DFT results

| Compound | Space group | Case | Functional | Result |
|---|---|---|---|---|
| gahnite (zinc aluminate) | - | under uniaxial strain of -1% in the [110] direction | PET-OMat-S (machine-learned potential) | energy relative to the unstrained cell 0.881 meV/atom; uniaxial stress, positive in tension -2.882 GPa |
| BTe | Fmm2 | +2.25% shear strain between [010] and [100] | LDA | energy relative to the unstrained cell 0.653 meV/atom; shear stress 0.452 GPa |
| Nb2WSi3C6 | P3m1, no. 156 | +2% strain along the [1-100] axis, no transverse cell relaxation | PET-OMAD-S (machine-learned potential) | energy relative to the unstrained cell 4.787 meV/atom; uniaxial stress, positive in tension 6.336 GPa |
| VNi5 | C2/m, no. 12 | fixed TiNi5 cell | HSEsol | density of states within about 0.2 eV of the Fermi level 0.510 states/eV per atom |